RPA@PBEsol run on Rh3CuAl4 intermetallic (#47) (remark: doubtful: it includes the strain energy of another functional's geometry) finished: E_f = -0.9 eV atom⁻¹
DFT-r2SCAN run on barium strontium niobium oxide (Ba3SrNb2O9) (#164), uniaxial [11-20] strain of +1.2% finished: hole effective mass mh* harmonically averaged over directions = 1.844 m_0, energy relative to the unstrained structure = 0.947 meV atom⁻¹, uniaxial stress (tension positive) = 1.800 GPa